Computed values

HSEsol gives O8 Si2 Sn1 Ti1 (P3, trigonal) (under 3 GPa) a calculated smallest direct gap of 5.460 eV.